Computed values

| Compound | Space group | System | Functional | Quadrupole coupling eQVzz/h of ²⁷Al [MHz] | Net spin on the atom (in its Voronoi cell) [electrons] |
|---|---|---|---|---|---|
| wurtzite AlN | No. 186 | Os_Al center, charge 0, spin 1/2, about Cs symmetry, nucleus: Al with 4 N at 1.85 to 1.89 Å, 3.26 Å from the atom with the most spin, mean of 2 alike | r2SCAN on HSE06 geometries | -2.38 | 0.019 |